First-principles data

Formula; Space group; Case; Method; Remark; Result
WGe2; Pnma; (001) surface, 8.5 Å film; DFT (r2SCAN); -; E_vac − EF 4.13 eV
W3Mo; I4/mmm; (100) surface, 4.5 Å film; HSE12s; -; E_vac − EF 4.70 eV
AlAuCa; P-62m; (10-10) slab, slab thickness = 12.3 Å; SOGGA; -; E_vac − EF 2.81 eV
Al4CuPdSc2; Amm2; substitutional niobium impurity at the scandium site (next to 10 Al and 3 Cu), 1 in every 8 substituted; DFT (LDA); -; density of states within about 0.4 eV of the Fermi energy 0.425 states/eV per atom
AsP3Te6; Cm; -; rVV10; -; "crystal density 5.444 g/cc; mean nearest-neighbor separation 2.680 Å; unit cell dimension a 20.04 Å; cell length b 4.046 Å; c-axis lattice parameter 7.087 Å; β (conventional cell) 97.76 °"
VAgBaTe3; P2_1/m; (010) slab, slab thickness = 8.5 Å; HISS; -; ionization energy 5.14 eV
coesite (SiO2); C2/c; Li substituting for Si (site 1 of 2), 1 in 8; DFT (r2SCAN); -; "total magnetic moment per cell 3 μB; largest single-site spin moment (m_max) 0.682 μB"
InNiPdY; F-43m; -; DFT-PBEsol; -; lowest optical phonon frequency at Γ (imaginary shown as negative) 86.05 1/cm
Sn2CuAs3; Cc; (010) slab, slab thickness = 18.7 Å; DFT-PBEsol; -; E_vac − EF 4.53 eV
Al2Cu2S3Te; C2; substitutional antimony impurity at the tellurium site, 1 in every 4 substituted; DFT (r2SCAN); -; "total magnetic moment per cell 1 μB; largest single-site spin moment (m_max) 0.199 μB"
PtS2; Pbca; sheet, number of layers: 4; r2SCAN+rVV10; -; electron affinity 3.99 eV
CuCaP2; Cmcm; (001) slab, slab thickness = 12.8 Å; DFT (r2SCAN); doubtful: the cells may differ in a second way, such as a distortion that only some of them made, so their differences needn't come from the stated change; E_vac − EF 3.96 eV
orthorhombic Cu2GeSe3; -; substitutional tin impurity at the selenium site (next to 2 Cu and 2 Ge), 1 in every 15 substituted; PBEsol+D3(BJ); -; density of states within about 0.4 eV of the Fermi energy 0.258 states/eV per atom
NaH2S2O4; C2; -; hybrid DFT (HSE06); doubtful: two programs disagree under PBEsol; unit cell dimension a 15.19 Å
Ti5NbZn6; Immm; (001) surface, 5.9 Å film; DFT-PBEsol; -; surface formation energy 1.89 J/m²
ZnLaPS; R-3m; neutral zinc antisite on the lanthanum site, 32 atoms per supercell; DFT (r2SCAN); -; "average outward displacement of the defect's nearest neighbors -0.068 Å; largest host-atom relaxation distance 0.336 Å"
TaFePt2; I4/mmm; -; DFT (r2SCAN); -; average volume per atom 14.9 Å3/atom
rhombohedral CrI3; -; sheet, 1 ML; r2SCAN+rVV10; -; "largest single-site spin moment (m_max) 3.167 μB; orbital magnetic moment of the most magnetic element 0.058 μB"
Zn2ZrMg; Fm-3m; (110) slab, slab thickness = 6.9 Å; GAM; doubtful: it includes the strain energy of another functional's geometry; surface formation energy 1.45 J/m²
Mo2NbTa4; Cmmm; -; PET-MAD-S 1.6 (machine-learned potential); -; average volume per atom 17.6 Å3/atom
C15 ZrFe2; Fd-3m; neutral Fe vacancy, 24-atom cell, Fe-rich; DFT-PBEsol; -; energy of formation 2.82 eV
Ga4Zn3PtSr2; P-4m2; neutral zinc vacancy (4-fold site), 30 atoms per supercell; r2SCAN+SOC; -; density of states within about 0.4 eV of the Fermi energy 0.422 states/eV per atom
Ni2Si; P-62m; substitutional arsenic impurity at the silicon site (11-fold site), 1 in every 9 substituted; DFT (r2SCAN); -; "unit cell dimension a 6.308 Å; c-axis lattice parameter 2.845 Å; average bond length at the dopant site (11 nearest neighbors) 2.511 Å; volume change per atom 1.812 %"
GaIn4P4Sb; Imm2; (100) slab, slab thickness = 4.2 Å; HSE12s+SOC; -; ionization energy 4.94 eV
Hf6MnSn2; P-62m; -; TM; -; density of states within about 0.4 eV of the Fermi energy 0.872 states/eV per atom
Al2In2PSb3; Cm; (010) slab, slab thickness = 4.4 Å; DFT-PBEsol; -; surface formation energy 0.47 J/m²
In4NP3; P3m1; (11-20) slab, slab thickness = 8.0 Å; HISS; -; ionization energy 5.95 eV
K2Ag2GeSe4; Fddd; (010) surface, 10.2 Å film; hybrid DFT (HSE06); -; electron affinity 3.36 eV
GaPtMo6; Pm-3; -; DFT (r2SCAN); -; density of states within about 0.4 eV of the Fermi energy 0.655 states/eV per atom
In2B5N7; Cm; -; hybrid DFT (HSE06); doubtful: this method may have relaxed the cell to another structure than the given one; "calculated maximum gap around the Fermi energy 2.173 eV; calculated HOMO-LUMO gap 2.173 eV"
SiN; Pnnm; -; r2SCAN0; -; calculated energy band gap 3.63 eV
NiIrY2; Amm2; (010) slab, slab thickness = 5.8 Å; DFT-PBEsol; -; calculated energy band gap 0.00 eV